Calculated properties

1. tetragonal Hf$_{2}$GaSb$_{3}$ in No. 115: r2SCAN electron phonon coupling lambda 0.43, three lowest branches share of lambda 22 %, superconducting temperature 0.41 K, superconducting temperature anisotropic 0.46 K, superconducting temperature by McMillan's formula 0.46 K, superconducting temperature by Allen and Dynes formula 0.47 K
2. Heusler LiNi$_{2}$Sn: r2SCAN electron phonon coupling lambda 0.36, three lowest branches share of lambda 69 %, superconducting temperature 0.00 K, superconducting temperature anisotropic 0.11 K, Sommerfeld coefficient with phonon enhancement 7.3 mJ/(K² mol of formula units), states of both spins at Fermi level 0.57 per eV per atom